Calculated properties

m-hafnia, native Hf interstitial, charge -1, spin 1/2, about C1 symmetry, nucleus: Hf with 7 O at 2.08 to 2.32 Å and 1 Hf at 2.61 Å, 2.61 Å from the atom with the most spin by HSE06 hybrid DFT (remark: hardly checked against measurements for such a metal; the orbital term is left out, and may be large; the isotropic part lacks core polarization) => smallest-magnitude principal value of the ¹⁷⁷Hf hyperfine tensor -5.68 MHz, ¹⁷⁷Hf HFC principal value Aii (second largest in magnitude) -16.7 MHz, largest-magnitude principal value of the ¹⁷⁷Hf hyperfine tensor -22.5 MHz
hafnium orthosilicate (space group I4_1/amd), vacant Hf site, charge +2, spin 1, about C2 symmetry, nucleus: Hf with 8 O at 2.04 to 2.39 Å, 2.34 Å from the atom with the most spin, mean of 2 alike by HSE06 hybrid DFT (remark: the state is in doubt; the isotropic part lacks core polarization) => smallest-magnitude principal value of the ¹⁷⁷Hf hyperfine tensor -5.98 MHz, ¹⁷⁷Hf HFC principal value Aii (second largest in magnitude) -6.15 MHz, largest-magnitude principal value of the ¹⁷⁷Hf hyperfine tensor -6.87 MHz
ordered Hf0.5Zr0.5O2 (space group Pc), native O interstitial, polar orthorhombic phase, Hf and Zr in alternate (001) planes, charge -1, spin 1/2, about C1 symmetry, nucleus: Hf with 7 O at 2.06 to 2.22 Å, 2.07 Å from the atom with the most spin by HSE06 hybrid DFT (remark: this charge is never the stable one; the isotropic part lacks core polarization) => smallest-magnitude principal value of the ¹⁷⁷Hf hyperfine tensor -11.0 MHz, ¹⁷⁷Hf HFC principal value Aii (second largest in magnitude) -11.1 MHz, largest-magnitude principal value of the ¹⁷⁷Hf hyperfine tensor -12.4 MHz